DFT results

2H-aluminum nitride, Mo atom occupying an Al lattice site, isotropic average, defect density 1e20 cm-3, +1 charge state, 2 unpaired spins, electron-phonon scattering not included; r2SCAN + T-matrix and Boltzmann transport (remark: this method missed its lab check on dopants that give free carriers; the defect's scattering is probably a little low; leaves out scattering by the defect's spin or reorientation); relative decrease in lattice thermal conductivity κL at 300 K: 61 %; increase in thermal resistivity at 300 K: 4.6 m K/kW
zinc-blende GeSi [F-43m, No. 216], Mg atom occupying a Si lattice site, ordered structure, -2 charge state, defect concentration 1×10²⁰ cm⁻³, electron-phonon scattering neglected; HSE06 (partly with r2SCAN force constants) + T-matrix and Boltzmann transport (remark: the same calculation in r2SCAN missed its lab check on dopants that give free carriers; the change in the bonds probably reaches beyond the atoms calculated; the real, disordered material conducts heat much less well); relative decrease in lattice thermal conductivity κL at 300 K: 61 %; increase in thermal resistivity at 300 K: 12 m K/kW
β-Ga2O3 [C2/m], Ni on Ga's site, octahedral Ga site, charge -1, 2 unpaired electrons, no free-carrier scattering, 1e20 defects/cm³, averaged over directions; PBEsol (partly with r2SCAN force constants) + T-matrix and Boltzmann transport (remark: the same calculation in r2SCAN missed its lab check on dopants that give free carriers; the defect's scattering is probably a little low; leaves out scattering by the defect's spin or reorientation; probably a little high, from the phonon mesh); relative decrease in lattice thermal conductivity κL at 300 K: 3.1 %; increase in thermal resistivity at 300 K: 1.9 m K/kW
diamond (carbon), Li substitutional, defect conc. 1E20/cm³, zero charge, 3 unpaired e⁻; r2SCAN + T-matrix and Boltzmann transport (remark: this method missed its lab check; leaves out scattering by the defect's spin or reorientation; rough, as an atom is too loosely held to be harmonic); relative decrease in lattice thermal conductivity κL at 300 K: 77 %; increase in thermal resistivity at 300 K: 1.4 m K/kW